Within MACE-MPA-0 (machine-learned potential), Ba2IrO6 (No. 225) is found to have a V/N of 16.2 Å³ per atom.

Sc4SiGeO10 (I-4m2) was studied in r2SCAN meta-GGA, where its polycrystalline shear wave velocity equals 4.963 km s⁻¹ and its θ_D from elastic constants equals 702.6 K.